DFT results

When NbVWMo3 (P21/m) is calculated with DFT (r2SCAN), the lightness in the CIE L*a*b* color space is 81, the a* coordinate in CIELAB color space is 0.00, the CIELAB yellow-blue coordinate b* is 1 and the colour coordinate C* (CIELAB) is 1. When rhombohedral Al3Ca2Pt (R-3m) is calculated with DFT (r2SCAN), the lightness in the CIE L*a*b* color space is 85, the a* coordinate in CIELAB color space is 1, the CIELAB yellow-blue coordinate b* is 5 and the colour coordinate C* (CIELAB) is 5. We ran DFT (r2SCAN) on tetragonal La2P4Rh3Zn (P-4m2) and found that its lightness in the CIE L*a*b* color space is 70, its a* coordinate in CIELAB color space is 3, its CIELAB yellow-blue coordinate b* is 0.00 and its colour coordinate C* (CIELAB) is 3. We ran DFT (r2SCAN) on orthorhombic La2Pt3Si (Pmm2) and found that its lightness in the CIE L*a*b* color space is 75, its a* coordinate in CIELAB color space is 3, its CIELAB yellow-blue coordinate b* is 5 and its colour coordinate C* (CIELAB) is 5.